Calculated properties

Calculations on Ag5Sn [No. 5] (under biaxial strain of -3% in the (100) plane) with DFT (PBEsol) (remark: doubtful) yield an energy relative to the unstrained cell of 13.37 meV/atom.
Calculations on Ge3Sb2SeTe5 [No. 160] with r2SCAN+rVV10 (remark: without LO-TO splitting) yield a highest zone-center phonon frequency of 200 cm⁻¹.
With DFT (PBEsol), we obtain for AgCuGa2S2Te2 [C2] a formation energy of -0.35 eV per atom.
With r2SCAN meta-GGA, we obtain for Ir6Zn3ZrAl2 [Immm] (-1.5% biaxial strain in the (100) plane) a volume of 13.9 Å³ per atom.
With DFT (PBEsol), we obtain for Ge4Se3S [No. 8] a mean distance from the Ge site to its first shell of neighbours of 2.620 Å.
With DFT (PBEsol), we obtain for ZrCu2Zn [No. 225] an electron-phonon coupling constant λ of 0.328 and an electrons' mean free path at 300 K of 7.730 nm.
With HSE06 hybrid DFT, we obtain for MgGa2Se3Te [No. 1] a calculated band gap of 2.57 eV.
With r2SCAN meta-GGA, we obtain for Co3InN [No. 221] a volume of 11.2 Å³ per atom.
Calculations on Mg4SeTe3 [R3m] with PET-OMat-S (machine-learned potential) (remark: without LO-TO splitting) yield a highest zone-center phonon frequency of 295 cm⁻¹.
Calculations on AgHgAlTe3 [No. 8] with DFT (PBEsol) yield a shear modulus (Hill average) of 15.75 GPa, a Young's modulus (Hill average) of 42.44 GPa, a Poisson's ratio (Hill average) of 0.348, a longitudinal speed of sound in a polycrystal of 3.265 km/s, a transverse speed of sound in a polycrystal of 1.577 km/s and an elastic Debye temperature of 167.3 K.
Calculations on MnZnSi [No. 129] with r2SCAN meta-GGA (remark: not the ground state) yield a volume of 13.8 Å³ per atom.
Calculations on Nb2Cr3Mo [No. 166] (under biaxial strain of +1% in the (0001) plane) with r2SCAN+SOC yield a density of states within about 0.2 eV of the Fermi level of 1.096 states/eV per atom, an energy relative to the unstrained cell of 2.667 meV/atom and a mean in-plane stress, positive in tension of 2.748 GPa.